Computed values

## tetragonal ordered MgSe0.2S0.8 (I4/mmm)
HSE06 results
calculated band gap Eg: 3.5 eV